First-principles data

1. Heusler MnNi2Ge (Fm-3m), (110) surface, 8.2 Å film: DFT-PBE average DOS within approximately ±0.2 eV of the Fermi level 0.663 states/eV per atom, spin polarisation near the Fermi level -21.96 %, maximum local spin moment 3.736 μB
2. lithium iron arsenide (P4/nmm), (1 0 0) surface plane, 5.6 Å thick film: DFT-PBEsol (remark: doubtful) average DOS within approximately ±0.2 eV of the Fermi level 1.089 states/eV per atom
3. 3R-niobium(IV) selenide (R3m), 2D sheet, 1L: optB86b-vdW average DOS within approximately ±0.2 eV of the Fermi level 0.889 states/eV per atom
4. Ta-V-Ru compound TaVRu2 (P4/mmm): DFT (r2SCAN) average DOS within approximately ±0.2 eV of the Fermi level 0.863 states/eV per atom, mean Fermi speed 3.693 10⁵ m/s
5. NbSiAs (P4/nmm), (1 0 0) surface plane, 7.0 Å thick film: DFT (r2SCAN) average DOS within approximately ±0.2 eV of the Fermi level 0.499 states/eV per atom
6. CuO (P42/mmc): DFT (LDA) average DOS within approximately ±0.2 eV of the Fermi level 0.559 states/eV per atom, mean Fermi speed 2.981 10⁵ m/s
7. Ti-Co-Ni-Al compound TiCoNi2Al2 (P3m1), (11-20) surface plane, 4.1 Å thick film: DFT-PBE average DOS within approximately ±0.2 eV of the Fermi level 0.888 states/eV per atom
8. WMo2 (Fmmm), (001) surface, 20.0 Å film: optB88-vdW average DOS within approximately ±0.2 eV of the Fermi level 0.713 states/eV per atom